First-principles data

At the r2SCAN level, monoclinic Ni₃CrAs₄ in P2/m, #10 shows a 3d orbital population per Cr atom (occupied states) of 5.0, an occupied Cr 3d band centre relative to EF of -2.32 eV, a 3d orbital population per Ni atom (occupied states) of 8.8, an occupied Ni 3d band centre relative to EF of -2.47 eV, a 4s orbital population per As atom (occupied states) of 1.7 and an occupied As 4s band centre relative to EF of -11.71 eV.
At the r2SCAN+U level, trigonal PuNiBiO₆ in P-31c, #163 shows a 6s orbital population per Bi atom (occupied states) of 1.8, a normalized first moment of the occupied Bi 6s projected density of states about the VBM of -8.26 eV, a 6p orbital population per Bi atom (occupied states) of 1.1, a normalized first moment of the occupied Bi 6p projected density of states about the VBM of -4.34 eV, a 3d orbital population per Ni atom (occupied states) of 8.2 and a normalized first moment of the occupied Ni 3d projected density of states about the VBM of -3.04 eV.